DFT results

Calculations on TaInPdO$_{6}$ (P4$_{2}$nm) (T = 300 K) with r2SCAN yield a lattice thermal conductivity within one 100 nm grain (a) of 8.7 W/(m K), a lattice thermal conductivity within one 100 nm grain (b) of 8.7 W/(m K) and a lattice thermal conductivity within one 100 nm grain (c) of 7.5 W/(m K). Calculations on AgGeInS4 (I-4) (at T = 600 K) with r²SCAN+rVV10 yield a lattice thermal conductivity (a) of 0.86 W/(m K), a lattice thermal conductivity (b) of 0.86 W/(m K) and a lattice thermal conductivity (c) of 0.93 W/(m K).